Simulation summary

| Formula | Space group | Functional | Remark | Result |
|---|---|---|---|---|
| SrSnSb2O8 | C2/m | GGA-PBEsol | doubtful | direction-averaged hole mass m_h (harmonic mean) 2.690 m_e |
| MgCd3Ta2Pd18 | I4mm | GGA-PBEsol | - | D(E) averaged from about 0.4 eV below to about 0.4 eV above E_F 0.708 states/eV per atom |